Computed values

MoF6 on an initially clean (10-10) surface of AlN, molecular adsorbate, areal density 1.08 nm⁻² by r2SCAN+rVV10 (remark: the program warned about an electronic state; the gap nearly closes, so it's sensitive to the cell and method; at best metastable, as a reacted form is lower in r2SCAN+rVV10) -> shortest bond from adsorbate F to surface Al 1.78 Å, largest change in Mo-F bond length on adsorption 0.250 Å